crystal  system  functional  remark  interatomic potential energy U(r) at r = 1.4 Å [eV]  interatomic potential energy U(r) at r = 1.5 Å [eV]  interatomic potential energy U(r) at r = 1.6 Å [eV]  interatomic potential energy U(r) at r = 1.8 Å [eV]  interatomic potential energy U(r) at r = 2 Å [eV]  interatomic potential energy U(r) at r = 2.2 Å [eV]
pair of neutral Pd and In atoms in vacuum  lowest state found, referenced to the free atoms  scalar-relativistic r²SCAN  not checked against measurements  43.59  26.91  16.06  4.454  -0.305  -2.081